Simulation summary

Q: What does HSE06 with spin-orbit coupling where it matters, at 300 K give for Y2Si3O9 in P63/mcm?
A: The density-of-states mass of the electrons in HSE06 is 0.57 mₑ.

Q: What does r2SCAN give for Ti2P3 in P63/mmc (spin-restricted)?
A: The density is 4.08 g/cm³, the cohesive energy is 4.66 eV/atom and the states at Fermi level is 0.674 per eV per atom.

Q: What does r2SCAN+rVV10 give for the (0001) surface of CaCuBi in P63/mmc?
A: The surface energy is 0.93 J/m2.

Task: estimate the HSE06 result for Mg2Zr5O12 in P1.
Answer: computed band gap 5.62 eV

Task: estimate the r2SCAN result for Nb5Si4 in Pnma.
Answer: net magnetic moment 0.00 μB/atom

Q: What does r2SCAN give for BaCuAl4Si2 in R-3m?
A: The shear modulus is 47 GPa and the Young's modulus is 115 GPa.

Task: estimate the r2SCAN result for MgGaON in Pca21.
Answer: shear modulus 74 GPa and Young's modulus 191 GPa

Q: What does r2SCAN give for Y7Cr8O24 in Pm?
A: The shear modulus is 94 GPa and the Young's modulus is 244 GPa.

Task: estimate the r2SCAN result for Cr4GaB4 in Immm.
Answer: shear modulus 168 GPa and Young's modulus 405 GPa

Q: What does r2SCAN+U give for MgMn2O3 in P-3m1?
A: The computed least direct gap is 2.61 eV.

Task: estimate the r2SCAN+rVV10 result for MoGa31Sn7Sb16Te8Se in Cm.
Answer: net magnetic moment 0.00 μB/atom

Q: What does r2SCAN give for Na2Si(PO4)2 in P-3?
A: The net magnetic moment is 0.00 μB/atom.

Task: estimate the r2SCAN result for PrNdF6 in P321.
Answer: volume 13.0 Å³/atom

Task: estimate the r2SCAN result for ZnGa4As4Te in I-4.
Answer: density 5.36 g/cm³, energy above competing phases 53 meV/atom and cohesive energy 3.08 eV/atom

Q: What does r2SCAN give for HfIrAs in P-62m?
A: The net magnetic moment is 0.00 μB/atom.

Q: What does r2SCAN give for Ta4GeC2Sb2 in P63/mmc?
A: The net magnetic moment is 0.00 μB/atom.

Task: estimate the r2SCAN result for Ba7Al2Bi in Cmc21.
Answer: volume 49.2 Å³/atom

Task: estimate the r2SCAN result for Na3LiMo6Se8 in P1.
Answer: net magnetic moment 0.00 μB/atom

Q: What does r2SCAN give for Zr8Ga3Ge11AsTe in Amm2?
A: The formation energy is -0.68 eV/atom.

Task: estimate the HSE06 result for BaSnN2 in P4/nmm.
Answer: formation energy -0.18 eV/atom

Task: estimate the r2SCAN+rVV10 result for Mn(SO4)(SeO3) in P-3.
Answer: shear modulus 31 GPa and Young's modulus 73 GPa

Task: estimate the r2SCAN result for TiP2 in I4/mcm.
Answer: net magnetic moment 0.00 μB/atom

Task: estimate the r2SCAN result for HfTiTaC2N in P63mc.
Answer: volume 11.0 Å³/atom

Q: What does r2SCAN+rVV10 give for the (100) surface of NaSiSe2 in P2/c (remark: may be polar)?
A: The surface energy is 0.70 J/m2.